Calculated properties

Within DD-RSH-CAM, C₃H₂₀N₄O₁₀ (Fmm2, orthorhombic) (under an applied pressure of 2 GPa) is found to have a computed lowest direct bandgap of 10.07 eV. Re₂CrMn₃ (R3̄m, rhombohedral) was studied in PET-OMat-S (machine-learned potential), where its c44 equals 121.5 GPa, its ν_VRH equals 0.312, its longitudinal sound velocity vl (polycrystalline) equals 5.811 km/s, its transverse wave speed cT in a polycrystalline solid equals 3.035 km/s and its Debye temperature from elastic wave velocities equals 440.2 K. Within PBEsol, AgNaIn₂Te₄ (Amm2, orthorhombic) (remark: doubtful: the gap is so narrow that the bands may be crossed or inverted) is found to have a computed E_gap of 0.07 eV. Within PBEsol+DMFT, Pd₆CoAl₂ (Fmmm, orthorhombic) is found to have a largest paramagnetic-state d-shell local moment at long times of 1.854 Bohr magnetons and a highest instantaneous on-site magnetic moment of the d electrons of 1.960 Bohr magnetons. VTaGe (I4/mmm) was studied in r2SCAN, where its mass density equals 10.42 g/cm3, its mean nearest-neighbour distance equals 2.556 Å, its unit cell dimension a equals 3.778 Å, its length of lattice vector c equals 13.61 Å and its ⟨d⟩ from the V site to its 5 NNs equals 2.646 Å. Within r2SCAN+D3(BJ), CS₁₄ (R3̄m, rhombohedral) is found to have an onset energy of strong light absorption (abs. coeff. 10/μm) of 2.906 eV, a reflectivity at 589 nm of 18.83 %, an optical constant n at 589 nm of 2.533, an imaginary part of the refractive index at 589 nm of 0.000, an optical constant n at 193 nm of 1.638 and an imaginary part of the refractive index at 193 nm of 0.498. Within PBEsol, TiMnIrRu (P42/mmc) is found to have a K0 of 241 GPa. Ag₂AlInS₂Te₂ (C2, monoclinic) was studied in HSE06, where its mass density equals 5.112 g/cm3, its mean nearest-neighbour distance equals 2.483 Å, its unit cell dimension a equals 8.715 Å, its lattice parameter b equals 11.55 Å, its length of lattice vector c equals 6.037 Å and its conventional unit cell angle β equals 133.6 degrees. MoPbO2 (P3m1) was studied in HSE03, where its computed E_gap equals 0.00 eV. Within LDA, Nb₂AuC (P6₃/mmc, hexagonal) is found to have an electronic DOS in a window of about ±0.2 eV centered on the Fermi energy of 0.538 states/eV per atom. Within r2SCAN, IrRuNi4Al6 (I4mm) is found to have a formation enthalpy of -0.75 eV/atom. Within r2SCAN+D3(BJ), NbTiMoS6 (P3m1) (+2% biaxial strain in the (0001) plane, other dimensions held) is found to have a mean nearest-neighbour distance of 2.452 Å, a shortest center-to-vertex distance in the Ti coordination polyhedron of 2.438 Å and a longest Ti bond length in the first coordination shell of 2.439 Å. Within PET-OMat-S (machine-learned potential), In3Ga4PAs6 (R3m) is found to have a lowest zone-center optical phonon frequency (negative if imaginary) of 28.18 cm⁻¹. In₃Al₄P₄Bi₃ (R3m, rhombohedral) was studied in r2SCAN, where its formation enthalpy equals -0.22 eV/atom. Rh5Pt (P4/mmm) was studied in HSE06 (remark: doubtful: it includes the strain energy of another functional's geometry), where its formation enthalpy equals -0.01 eV/atom. Within PET-OMAD-S+D3(BJ) (machine-learned potential), C₁₂H₁₀N₂Te₂ (P1, triclinic) (under an applied pressure of 3 GPa) is found to have a lowest zone-center optical phonon frequency (negative if imaginary) of 54.78 cm⁻¹. Within LDA, rock-salt GaTe (ε_[110] = +1%, uniaxial) is found to have an electronic DOS in a window of about ±0.2 eV centered on the Fermi energy of 0.413 states/eV per atom, a mean Fermi velocity ⟨vF⟩ of 11.12 10⁵ m/s, a strain energy of 0.362 meV/atom and a uniaxial stress (+ tensile, − compressive) of 0.527 GPa. Within GW (G0W0 from HSE06), Ta₂O₅ (P1̄, triclinic) (at the lattice parameters of V₂O₅) is found to have a computed E_gap of 5.53 eV. Measurements on unstrained Ta2O5 (phase not stated) find a band gap of 4.0 eV (approximate). Within OFR2, CoIn₂TiO₆ (R3, rhombohedral) (+1.5% (0001) biaxial strain) is found to have a largest on-site spin moment of 2.573 Bohr magnetons. Within PBEsol, Ca4La4Sb3As (Amm2) is found to have a formation enthalpy of -0.91 eV/atom. Within vdW-DF-C09, NbNi (Pmma, orthorhombic) (remark: doubtful: it includes the strain energy of another functional's geometry) is found to have a formation enthalpy of -0.16 eV/atom. As measured, NbNi (phase not stated) has a formation enthalpy of -45.2 kJ/mol, or -0.234 eV/atom. Within PBEsol, Sc₂C (P3̄m1, trigonal) (under an applied pressure of 8 GPa) is found to have a reflectivity at 589 nm of 37.15 %, an optical constant n at 589 nm of 2.493, an imaginary part of the refractive index at 589 nm of 1.915, an optical constant n at 193 nm of 1.859 and an imaginary part of the refractive index at 193 nm of 1.605. Within r2SCAN+D3(BJ), WMo₃S₆Se₂ (Imm2, orthorhombic) is found to have an average electron effective mass of 0.62 m0. Within MS0, Au₅Al (P4/mmm, tetragonal) is found to have an atomic volume of 16.5 A^3/atom. Within r2SCAN-L, YbFe₂Ge₂ (I4/mmm, tetragonal) (FM spin arrangement) (remark: 4f moments left out) is found to have an electronic DOS in a window of about ±0.4 eV centered on the Fermi energy of 0.657 states/eV per atom, a spin polarisation near the Fermi level of -10.52 % and a largest on-site spin moment of 1.901 Bohr magnetons. Within GFN1-xTB (tight binding), MgCuAgI₄ (Ama2, orthorhombic) is found to have an atomic volume of 34.8 A^3/atom. Hg₃SSe₂ (P3m1, trigonal) was studied in PBEsol, where its computed E_gap equals 0.00 eV. Within HSE06, CsCl-type UAs is found to have an electronic DOS in a window of about ±0.2 eV centered on the Fermi energy of 0.492 states/eV per atom, a spin polarisation near the Fermi level of 85.19 % and a largest on-site spin moment of 2.536 Bohr magnetons. In experiments on UAs (NaCl type, Fm-3m), the ordered moment is 1.9 μB (for U, type f1 magnetic phase, neutron diffraction). Sn₂SiGeO₈ (I4̄m2, tetragonal) was studied in r2SCAN, where its hole effective mass (harmonic mean over directions) equals 2.714 m0, its GH equals 88.88 GPa, its VRH Young's modulus equals 234.3 GPa, its c11 equals 379.8 GPa and its c12 equals 81.65 GPa. ErTi₃N₄ (P6₃/mmc, hexagonal) was studied in r2SCAN, where its atomic volume equals 10.4 A^3/atom. Pt3AgNi4 (P2/m) was studied in PBEsol, where its mass density equals 14.70 g/cm3, its mean nearest-neighbour distance equals 2.547 Å, its unit cell dimension a equals 5.313 Å, its lattice parameter b equals 2.691 Å, its length of lattice vector c equals 7.330 Å and its conventional unit cell angle β equals 90.03 degrees. Within HSE06, Ta₆V₂Pd (Immm, orthorhombic) (ε_[010] = +1.5%, uniaxial) is found to have an electronic DOS in a window of about ±0.2 eV centered on the Fermi energy of 0.657 states/eV per atom, a strain energy of 2.602 meV/atom and a uniaxial stress (+ tensile, − compressive) of 3.228 GPa.